Calculations on tetragonal Mn6RuPtN2 (P4/mmm) (biaxial ε∥ = -1%, (110) plane) with PBE (remark: doubtful) yield a magnetization M of 1.20 Bohr magnetons per atom.

With PBEsol, we obtain for monoclinic Pb3ZrHfSnO9 (Pm) (+0.5% [100] uniaxial strain) a theoretical smallest valence-to-conduction band gap at the same k-point of 2.851 eV.

With PBE, we obtain for HfNbV2O8 (C2/m) (+1.2% biaxial strain in the (100) plane) a maximum spin magnetic moment on a single atom of 1.439 μ_B, an E_strained − E_unstrained of 2.555 meV per atom and an average in-plane stress (σxx + σyy)/2 (tensile > 0) of 3.387 GPa.

With PET-MAD-S 1.6 (machine-learned potential), we obtain for tetragonal Sc3InAl2N6 (P4mm) (biaxial ε∥ = -0.8%, (001) plane) a lowest q = 0 optical phonon frequency ν_opt (minus sign if imaginary) of -39.68 cm^-1.